DFT results

CoCu [R3m], nickel-for-cobalt substitution (Ni_Co) (site 1 of 4), 25% Ni by PBEsol+DMFT → long-time d-shell moment in the paramagnet (maximum over sites) 1.051 μ_B, maximum short-time (τ = 0) d-shell moment 1.691 μ_B
P2RuSc6(10-10) slab [P-62m], 18.5 Å film by HSEsol+SOC → electron work function 2.8 eV
Ag3In3Mg [R-3] by PET-OMAD-S (machine-learned potential) → lowest zone-centre optic mode frequency (negative when imaginary) 39.01 cm^-1
Ca3Ge2In3Pd(10-10) slab [P-62m], 18.9 Å film by r²SCAN → electron work function 3.2 eV